Computed values

InGeF3 [P21/m]
functional: r2SCAN+rVV10
elastic constant C46: -1.6 GPa

PdSeF6 [R-3]
functional: r²SCAN
enthalpy of formation: -1.53 eV per atom

CaMg6VO8 [P4/mmm]
functional: r2SCAN+U
K/G: 1.33
longitudinal acoustic velocity: 9.17 km/s
transverse acoustic velocity: 5.62 km/s
mean sound speed: 6.20 km/s
θ_Debye: 855 K
minimum lattice contribution to the thermal conductivity: 2.4 W m⁻¹ K⁻¹

Ni2Al2Si [P-3m1]
functional: r²SCAN
V/N: 12.9 Å^3/atom

YMg6Hf [Cmmm]
functional: r²SCAN
unscreened Drude plasma frequency ħω_p: 3.50 eV
minimum unscreened plasma energy over polarizations: 3.13 eV
energy of the lowest-lying plasmon: 11.89 eV
−ε1/ε2 at 633 nm: 0.20
percentage of solar radiation absorbed by an opaque slab: 39 %
visible light transmission (VLT) through a 10 nm film: 26 %

ordered CsBa0.5Sr0.5F3 [P21/c]
functional: r²SCAN
electron mass 6° off the a-axis: 0.50 m_e
electron mass transverse to that direction: 0.48 m_e

KSi2P3 [C2/c]
functional: r²SCAN
bulk modulus B0: 46 GPa

Pd3Pt4Zn [C2/m]
functional: r²SCAN
Im ε_inter at ħω = 3 eV: 11
Im ε_inter at ħω = 5 eV: 5.1